hydroxylated monoclinic HfO2(-111), with 2.3 terminal OH and 2.3 bridging OH per nm², surface Hf atom (bonded to 5 O, and to O of the adsorbate; 1.6 Å below the adsorbate-free surface's top heavy atom) beside intact adsorbed CF3COOH, coverage 0.76 per nm²
functional: r²SCAN+rVV10
remark: at best metastable, as a reacted form is lower; a bond of the surface opens
length of the shortest hafnium–oxygen bond: 2.02 Å
largest bond length d(Hf–O): 2.13 Å
d(Hf–O_ads): 2.07 Å

silanol-terminated SiO₂ (α-cristobalite, (101) face) with 4.9 single ≡Si–OH sites per nm², Hf atom (in C3H11HfO6Ti; bonded to 4 O, and to 2 O of the surface) of the adsorbed product of the step Hf-O-H* + Ti(OMe)4 → Hf-O-Ti(OMe)3* + MeOH (earlier: HfCl4 binds at O-H and loses Cl as HCl, then H2O replaces the grafted group's Cl with OH, releasing HCl (three times)), adsorption density 0.61 nm⁻²
functional: r²SCAN+rVV10
remark: the product may have lower forms
length of the shortest hafnium–oxygen bond: 1.93 Å
largest bond length d(Hf–O): 2.26 Å
shortest adsorbate–surface Hf–O distance: 1.97 Å
longest adsorbate–surface Hf–O bond: 2.42 Å
height above the topmost non-hydrogen atom of the adsorbate-free surface: 1.3 Å

amorphous Si₃N₄ (NH₂: 4.3 nm⁻², NH: 4.3 nm⁻²), Hf atom (bonded to 4 O, and to 2 N of the surface) of intact adsorbed Hf(OMe)4, adsorption density 0.86 nm⁻²
functional: r²SCAN+rVV10
remark: one small patch, and a learned potential made the glass; the surface is metastable, as it has a lower form
length of the shortest hafnium–oxygen bond: 1.93 Å
largest bond length d(Hf–O): 2.22 Å
shortest adsorbate–surface Hf–N distance: 2.24 Å
longest adsorbate–surface Hf–N bond: 2.51 Å
height above the topmost non-hydrogen atom of the adsorbate-free surface: 0.6 Å